Compound	System	Functional	Remark	Macroscopic migration barrier, highest saddle on the easiest long-range path minus deepest-site energy, q = +1 [eV]
H interstitial in low-density amorphous InGaZnO₄ (4.75 g/cm³)	sample #6, 168 atoms	HSE06 (relaxed in HSE06)	a learned potential made the glass; the activation energy is too high, to judge by measurements	1.46